## Nb2Mo2C3 in I4/mmm
r2SCAN results
formation enthalpy: -0.4 eV/atom

## ZnSb2 in P4_12_12, temperature: 600, bands: hse06, doping: 19
r2SCAN's bands fitted to HSE06's (with spin-orbit coupling) results
bandgap of the input band structure (HSE06 with spin-orbit coupling, negative if the bands overlap): 1.21 eV